formula & system & functional & remark & result \\
\hline
polar orthorhombic (Pca21) ZrO2 with Ce on 6.25% of the cation sites & (001) film at +3% biaxial strain, one quasi-random Zr30Ce2O64 cell, uniform polarization reversal with oxygen crossing the cation planes, through Pbcm & r²SCAN+rVV10 & not checked against measurements & switching barrier 144.2 meV per formula unit; energy of the reversed state relative to the start, with the dopants left in place -0.1 meV per formula unit; spontaneous polarization (half the charge switched along c) 74.5 μC/cm² \\
gaseous AlMe2(iBu) & name: isobutyldimethylaluminium & G0W0@ωB97X-D3(BJ)//ωB97X-D3(BJ) & not checked against measurements & binding energy of occupied level 14 (counted from the highest, with levels of like energy grouped) 21.5 eV; binding energy of occupied level 15 (counted from the highest, with levels of like energy grouped) 21.9 eV; binding energy of occupied level 16 (counted from the highest, with levels of like energy grouped) 22.3 eV; binding energy of occupied level 17 (counted from the highest, with levels of like energy grouped) 25.2 eV \\
bare AlN(10-10) & etch step CCl4(g) → CCl3 (on 2 Al) + Cl (on 1 Al), where the CCl3 is held only through its Cl, with no bond from its C to the surface (CCl4 breaking its C-Cl bond), 0.93 nm² cell & transition-state theory on r²SCAN+rVV10 & not checked against measurements & log10 of the rate constant of crossing the barrier in s⁻¹ (from the adsorbed state, 25 °C) 8.6; log10 of the rate constant of crossing the barrier in s⁻¹ (from the adsorbed state, 250 °C) 10.5; log10 of the rate constant of crossing the barrier in s⁻¹ (from the adsorbed state, 600 °C) 11.5 \\
V_O + 2H defect complex in low-density amorphous InGaZnO4 (4.75 g cm⁻³) & mean over sites & DD-PBE0 + transition-state theory with r²SCAN prefactors & a learned potential made the glass; not checked against measurements; a larger cell would probably lower r2SCAN's barrier at some sites & log10 of the lowest-barrier hop's rate per second (charge 0, from two H on metals to one H on metal and a hydroxyl, at 100 °C) -6.7; log10 of the lowest-barrier hop's rate per second (charge 0, from two H on metals to one H on metal and a hydroxyl, at 250 °C) -1.0; log10 of the lowest-barrier hop's rate per second (charge 0, from two H on metals to one H on metal and a hydroxyl, at 400 °C) 2.2 \\